Simulation summary

Crystal & Space group & System & Theory & Remark & Result \\
\hline
reduced-density amorphous InGaZnO$_{4}$ (ρ = 5.24 g cm⁻³) & - & O atom (neighbours Ga at 1.84 Å (which has 4 O), Zn at 1.85 Å (3 O), Zn at 1.90 Å (3 O); 2.82 Å from the defect) at an O vacancy (charge 0; the missing O was bonded to 1 In and 3 Zn; nearest metals Zn at 1.8 Å, In at 1.9 Å, Zn at 2.3 Å and Zn at 2.7 Å) & LAK ΔSCF on r2SCAN geometries & not checked against measurements; a learned potential made the glass & O 1s core-level binding energy shift relative to the O average in the defect-free film 0.36 eV \\
Al-doped HfO2/SiO2 on Si(001) & - & O atom (bonded to 2 Si at 1.63 to 1.65 Å with an angle of 147°; 1.6 Å from the defect's centre; 0.1 Å into the Si from the Si/SiO2 interface at the channel's upper face) at a Si dangling bond (backed by two Si and one O) (charge 0; spin moment 1 μB; 0.6 Å into the Si from the Si/SiO2 interface at the channel's upper face) in a stack & r2SCAN ΔSCF on HSE06 geometries & atoms' shifts narrowly missed their lab check; one small model of the interface; the mean of any spin-split line & O 1s BE shift vs. the same atom without the defect -0.08 eV \\
SiO$_{2}$ on (110)-oriented Si & - & O atom (bonded to 2 Si at 1.61 Å with an angle of 152°; 2.2 Å from the defect's centre; 2.2 Å into the amorphous SiO2 from the interface) at an O vacancy (charge 0; 0.2 Å into the amorphous SiO2 from the interface) in a stack & PBEsol ΔSCF on HSE06 geometries & atoms' shifts narrowly missed their lab check; one small model of the interface & O 1s BE shift vs. the same atom without the defect -0.12 eV; O 1s chemical shift due to initial-state effects, relative to the same atom in the defect-free system 0.24 eV; final-state contribution to the O 1s core-level shift relative to the same atom without the defect -0.36 eV \\
amorphous phase of In-Ga-Zn-O with 1:1:2 cation stoichiometry & - & O atom (neighbours Ga at 1.80 Å (which has 4 O), Ga at 1.84 Å (4 O), Zn at 2.07 Å (4 O)), defect-free, melt-quenched sample 2 & LAK ΔSCF on r2SCAN geometries & not checked against measurements; a learned potential made the glass & O 1s core-level binding energy shift relative to the O average in the defect-free film 0.48 eV \\
Al$_{2}$O$_{3}$ (amorphous) between the (110) faces of two molybdenum electrodes & - & O atom (bonded to 2 Al at 1.67 to 1.70 Å with an angle of 149°; 5.4 Å into the amorphous Al2O3 from the electrode's outer plane) in a stack & LAK ΔSCF on r2SCAN geometries & atoms' shifts narrowly missed their lab check; one small model of the interface; the stack has a lower, rebuilt form; the shift's zero is unsure by a few tenths of an eV & O 1s BE shift (reference: mean peak position in amorphous Al$_{2}$O$_{3}$, 3–5.5 Å from the metal) -0.68 eV \\
amorphous phase of In-Ga-Zn-O with 1:3:2 cation stoichiometry & - & O atom (of a hydroxyl; neighbours Zn at 2.02 Å (which has 4 O), Ga at 2.14 Å (6 O), In at 2.28 Å (5 O); H at 0.972 Å; 0.97 Å from the defect) at interstitial H (charge +1; as a hydroxyl; nearest metals Zn at 2.4 Å, Zn at 2.5 Å, Ga at 2.6 Å, Zn at 2.7 Å and In at 2.7 Å) & HSE06 ΔSCF on r2SCAN geometries & a learned potential made the glass; without the cell's charged background, about 0.2 eV higher per unit of positive charge & O 1s core-level binding energy shift relative to the O average in the defect-free film 1.51 eV \\
amorphous phase of In-Ga-Zn-O with 10:1:1 cation stoichiometry & - & O atom (neighbours Ga at 1.87 Å (which has 5 O), In at 2.09 Å (6 O), In at 2.19 Å (5 O)), defect-free, melt-quenched sample 3 & LAK ΔSCF on r2SCAN geometries & not checked against measurements; a learned potential made the glass & O 1s core-level binding energy shift relative to the O average in the defect-free film 0.06 eV \\
monoclinic HfO2 & P21/c & F on O's site, charge -1, on the O site with 3 Hf at 2.04 to 2.14 Å, atom: O with 3 Hf at 2.02 to 2.12 Å, 2.7 Å from the defect & PBEsol ΔSCF on r2SCAN geometries & such values missed their lab check & O 1s core-level shift relative to the same site in the perfect crystal -0.36 eV; ΔE$_{B}$(O 1s) relative to the perfect-crystal O site average -0.59 eV \\